Crystal  Space group  System  Method  Remark  Result
calcium gold bismuth selenide CaAuBiSe3  #11  -  PET-OMAD-S (machine-learned potential)  -  lowest Γ-point phonon frequency excluding acoustic modes (imaginary reported as negative) 15.72 cm^-1
WMo2Se2Te4  #156  S at the Te position (S_{Te}) (site 2 of 4), site fraction 1/28  r2SCAN+rVV10  -  cell parameter a 3.441 Å; lattice parameter c 21.49 Å; average of the 3 shortest interatomic distances from the doping site 2.398 Å; volume change per atom -0.550 %
intermetallic Ru2PtAl3  #65  neutral interstitial N atom (N_{i}), simulation box of 24 atoms  HISS+SOC  -  average DOS within approximately ±0.4 eV of the Fermi level 0.107 states/eV per atom
CaAg2TeSe4  #74  neutral Ag monovacancy (V_{Ag}) (site 1 of 2), simulation box of 32 atoms  HSE03  -  average DOS within approximately ±0.4 eV of the Fermi level 0.282 states/eV per atom
rubidium copper hafnium telluride Rb2Cu2HfTe4  #21  Se at the Te position (Se_{Te}), site fraction 1/16  hybrid DFT (HSE06)  -  substitution energy -0.51 eV
cesium manganese indium chloride CsMnInCl6  #149  (11-20)-oriented surface, d_slab = 9.8 Å  optB88-vdW  -  VBM depth below vacuum 5.81 eV
Nb2Cu  P4/nmm  (100) surface, 8.1 Å film  DFT (PBEsol)  -  workfunction 3.72 eV
Ag3Cu  P63/mmc  (0001) surface, 9.1 Å film  WC  -  workfunction 4.56 eV
intermetallic FeCo7Ni2  #156  -  DFT (PBEsol)  -  average DOS within approximately ±0.4 eV of the Fermi level 1.039 states/eV per atom; spin polarization near E_F -43.42 %; maximum spin magnetic moment on a single atom 2.272 μ_B
KIBr2  #166  -  DFT (PBEsol)  without LO-TO splitting  top zone-centre optical mode 164 cm^-1
cesium potassium cadmium fluoride CsK2CdF5  #71  neutral F monovacancy (V_{F}) (next to 2 Cd), relative to the pure elements, supercell of 36 atoms  SevenNet-l3i5 (machine-learned potential)  -  E_f 3.81 eV
Pt5SSe9  #156  neutral Se monovacancy (V_{Se}) (site 1 of 9), simulation box of 45 atoms  r2SCAN+D3(BJ)  -  average DOS within approximately ±0.4 eV of the Fermi level 0.228 states/eV per atom
aluminum carbide Al3C  #166  Ge at the Al position (Ge_{Al}) (12-fold site), site fraction 1/21  SCAN  doubtful: it includes the strain energy of another functional's geometry  substitution energy -0.08 eV
intermetallic LaZn5Ga7  #5  neutral Zn monovacancy (V_{Zn}) (next to 6 Ga and 4 Zn), relative to the pure elements, supercell of 26 atoms  DFT (PBEsol)  -  E_f 0.05 eV
lanthanum zinc carbide LaZnC  #12  -  vdW-DF-C09  -  average DOS within approximately ±0.4 eV of the Fermi level 0.688 states/eV per atom
intermetallic Rh5InAl4  #123  -  hybrid DFT (HSE06)  -  average DOS within approximately ±0.2 eV of the Fermi level 0.215 states/eV per atom